When SiMe2Cl2 adsorbed on bare α-Al2O3(0001) (adsorbed without dissociation, 0.73/nm²) is calculated with r2SCAN+rVV10 (remark: at best metastable, as a reacted form is lower in r2SCAN+rVV10), the shortest adsorbate–surface Cl–Al distance is 2.38 angstrom, the maximum adsorption-induced Si–Cl bond length change is 0.091 angstrom and the maximum adsorption-induced Si–C bond length change is -0.015 angstrom. We ran rev-vdW-DF2 on atomic Cl adsorbed on Al-terminated θ-CuAl2(001) precovered with 3.4 CH3CH(CH2)CH3 per nm² (surface cell area 1.46 nm²) (remark: the surface itself rearranges) and found that its shortest Cl-Al distance (adsorbate Cl, surface Al) is 2.21 angstrom.